First-principles data

With r²SCANh, we obtain for anti-bixbyite zinc nitride an average volume per atom of 11.4 Å³/atom.
With r2SCAN, we obtain for vanadium antimonate (VSbO₄) (Pbcn, orthorhombic) a magnetic moment per atom of 0.00 μB per atom.
With r²SCAN, against HSE06's band edges, we obtain for a Bi_V center in Zn₄V₂O₉ (P2₁, monoclinic) an EC − ED of 3.30 eV, an acceptor CTL w.r.t. VBM of 2.06 eV, a distance of the deepest charge transition level from the closer band edge of 1.94 eV, a defect PL peak position of 1.06 eV and a defect capture barrier Eb (classical) of 0.28 eV.
With r2SCAN, we obtain for Mg₃Zn₁₂SiTe₁₆ (I4̄m2, tetragonal) a mass density of 5.06 g/cm^3, a decomposition energy (negative if stable) of 71 meV per atom and a cohesive energy (E_coh) of 2.55 eV atom⁻¹.